First-principles data

one Ir adatom on strained Cu(111) (ε$_{xx}$ = ε$_{yy}$ = +1.5%)
functional: r2SCAN+rVV10
remark: functionals disagree on its spin
nearest-neighbour distance to Cu at the saddle point for the most facile hop: 2.36 Å
height above the topmost atom of the clean surface at the saddle point of the lowest-barrier hop: 1.76 Å
Bader charge at the transition state for the most favourable hop: -0.38 e
abs(μ$_{spin}$) on the adatom (Hirshfeld, easiest-hop saddle): 1.31 μB